V(SO4)2 (vanadium(IV) sulfate) in P1, triclinic; r²SCAN+U shifted to the HSE06 gap; theoretical E_onset − Eg 0.02 eV; photon energy hν at the 10 per micron onset of direct absorption 3.25 eV; direct contribution to the absorption coefficient at 589 nm 0.00 per μm; ideal solar conversion efficiency of a 0.5 micron thick PV cell without phonon-assisted absorption 13.5 %